TASK run on V_O + S near the interface of a-Al2O3 on a-InGa3Zn2O8, 0.7 angstroms inside the Al2O3 (amorphous) from interface 1 (remark: one site in one model; a metastable level in HSE06; the passivant doesn't stay bonded at the defect; includes a wider rearrangement of the stack; an unsure charge correction; its depth differs with its charge; the same calculation in HSE06 missed its lab check) finished: +6/+5 CTL referenced to the VBM of amorphous InGa3Zn2O8 = 2.06 eV, +5/+4 CTL referenced to the VBM of amorphous InGa3Zn2O8 = 0.47 eV
r²SCAN run on V_O + N near the interface of a-HfO2 on a-InGa3Zn2O8, 2.5 angstroms inside the InGa3Zn2O8 (amorphous) from interface 1 (remark: one site in one model; the glass itself may hold the carrier; includes a wider rearrangement of the stack; its depth differs with its charge; the same calculation in HSE06 missed its lab check) finished: +5/+4 CTL referenced to the VBM of amorphous InGa3Zn2O8 = 0.18 eV